Computed values

When the recoil ejection of HfF from the surface of initially bare monoclinic HfO2(-111), then modified (O replaced by 2 F: 5.3 per nm²) (kick along the outward normal to the group HfF as a whole, which has 3 Hf-O and 4 Hf-F bonds to the surface and whose Hf lies 1.86 Å below the highest atom, 1.31 nm² cell at 0 K) is calculated with PBEsol on r2SCAN geometries (remark: not checked against measurements), the unrelaxed removal energy of neutral HfF (all atoms fixed) is 20.13 eV.
When an In-vacancy complex in Si (total magnetization (μB): 1 for q = 0, 2 for q = -1) is calculated with DD-r2SCAN (remark: it has rearranged away from the named sites; the spin is unsure; such values missed their lab check), the vertical optical emission energy, conduction band to defect, charge 0 before capture is 0.54 eV, the optical ionization energy (vertical) for electron detrapping from charge -1 is 0.60 eV, the vertical emission energy for radiative hole capture at charge state -1 is 0.54 eV and the vertical optical transition energy for hole ionization at q = 0 is 0.61 eV.
When an In atom (bonded to 4 O and 1 H; to 5 O without the defect; 1.81 Å from the defect) at interstitial H (charge -1; as H on metal; nearest metals Zn at 1.7 Å, In at 1.8 Å, Zn at 2.9 Å, In at 3.2 Å and Ga at 3.3 Å) in low-density non-crystalline InGaZnO4 (mass density 4.75 g/cm³) is calculated with r2SCAN meta-GGA (remark: not checked against measurements; a learned potential made the glass; usually not the lowest form at this charge; without the cell's charged background, about 0.2 eV higher per unit of positive charge; with the core hole its sign may differ), the In 1s BE shift (initial state only) vs. mean In BE of the defect-free film is 0.27 eV and the change in the atom's initial-state In 1s binding energy on introducing the defect is 0.01 eV.
When an O atom (bonded to 4 Zn; 2.89 Å from the defect) at an O vacancy (charge +2; the missing O was bonded to 2 In and 2 Zn; nearest metals In at 1.8 Å, Zn at 2.2 Å, Zn at 2.5 Å, In at 2.9 Å and Zn at 3.2 Å) in amorphous In-Zn-O with In:Zn = 1:5 is calculated with HSE06 on r2SCAN geometries (remark: such values missed their lab check; a learned potential made the glass), the ¹⁷O quadrupole coupling constant (C_Q) is -2.13 MHz.
When the gas-phase DI process e⁻ + WCl3(NH2) → 2e⁻ + WCl3⁺ + NH2 is calculated with PBE0-D3(BJ)//ωB97X-D3(BJ) (remark: not checked against measurements; a ground state's spin is unsure), the thermochemical threshold at 0 K is 11.77 eV.
When a Hf atom (bonded to 6 O at 2.05 to 2.10 Å; 2.2 Å from the defect's centre; 4.1 Å into the orthorhombic Hf0.5Zr0.5O2 from the interface) at an O vacancy (charge +2; 5.7 Å into the orthorhombic Hf0.5Zr0.5O2 from the interface) in a stack of orthorhombic Hf0.5Zr0.5O2(100) on amorphous SiO2 is calculated with PBEsol ΔSCF on HSE06 geometries (remark: atoms' shifts narrowly missed their lab check; one small model of the interface; the alloy is an ordered stand-in; atoms move off their sites; the defect has rebonded away from its first site; the frozen core made Hf's shifts 21% too large in test molecules), the defect-induced shift in the Hf 4f binding energy of the same atom is 0.38 eV, the Hf 4f binding-energy shift excluding final-state screening, vs. the same atom with no defect is 0.39 eV and the final-state term of ΔEB(Hf 4f) relative to the same atom in the defect-free model is -0.01 eV.
We ran rev-vdW-DF2 on CFO* dissociation to CF* + O* at the (111) surface of iridium (remark: this method missed its lab check) and found that its activation energy from the adsorbed reactant is 1.78 eV.
When gaseous BrF5 (name: bromine pentafluoride) is calculated with ωB97M-V//ωB97X-D3(BJ), the energy change of the cation on relaxation from the neutral geometry is -0.55 eV and the energy of the relaxed anion relative to the anion at the neutral geometry is -2.21 eV.
We ran transition-state theory on optB88-vdW//r2SCAN+rVV10 (no better than guessing on published processes) on the initial uptake of tricarbonyl(trimethylenemethane)ruthenium after the inhibitor iodoethane (100 Pa; a layer with a one-molecule gap in each cell wherever it stays) on clean Ru(0001) vs. methylated amorphous SiO2 as a proxy for SiOCH, with Si-CH3 and OH densities of 2.8 and 1.4 nm⁻² (10 Pa precursor partial pressure) (remark: r2SCAN+rVV10 missed its lab check on sticking probabilities; first steps on ideal surfaces, not a film's selectivity; one patch of a glass that a learned potential made; the limits are for a further step that takes 1 s or no time; the slab may have a lower form; this approach missed its lab check on selectivity; uptake on Ru(0001) may be too high; uptake on SiOCH may be too low) and found that its lower bound on the base-10 logarithm of the uptake rate on Ru(0001) relative to SiOCH at 250 °C is 7.5, its lower bound on the base-10 logarithm of the uptake rate on Ru(0001) relative to SiOCH at 350 °C is 7.0, its upper limit of log10 of the uptake rate on Ru(0001) over that on SiOCH at 250 °C is 9.1 and its upper limit of log10 of the uptake rate on Ru(0001) over that on SiOCH at 350 °C is 10.5.
When the dissociation of adsorbed N2H4 into adsorbed NH2NH and H on O-precovered Ru(0001) (11.8 O atoms per nm²) (slab area 1.02 × 10⁻¹⁴ cm² per cell) is calculated with harmonic transition-state theory on rev-vdW-DF2 (remark: this method missed its lab check on clean surfaces' barriers), the log10 of the forward rate coefficient in s⁻¹ at 200 °C is -0.4, the log10 of the forward rate coefficient in s⁻¹ at 300 °C is 2.0, the log10 of the forward rate coefficient in s⁻¹ at 400 °C is 3.7 and the log10 of the reverse reaction rate per site in s⁻¹ at unit coverages and 300 °C is 2.8.
When a surface Zn atom (bonded to 3 O, and to O of the adsorbate; 1.3 Å below the adsorbate-free surface's top heavy atom) beside intact adsorbed MeOH on hydroxylated wz-ZnO(0001) (5.6 μ-OH nm⁻²) (adsorbed at an areal density of 0.92/nm²) is calculated with r2SCAN ΔSCF on r2SCAN+rVV10 geometries (remark: the slab has an unscreened polarization field; the slab's own field lowers the top's lines by roughly 0.2 eV against the substrate's; its calibration, in a metal, may not carry over; a bond of the surface opens), the binding energy Eb of the zinc 2p3/2 level with respect to the vacuum level of the surface without adsorbates (calibrated to one measured line) is 1024.65 eV.
We ran r2SCAN-D4//ωB97X-D3(BJ) on SiF4 + SiH4 → SiH3SiF3 + HF (silylation, gas phase) (remark: not checked against measurements) and found that its enthalpy of activation at 298 K (singlet pathway, from separated reactants) is 267.4 kJ/mol.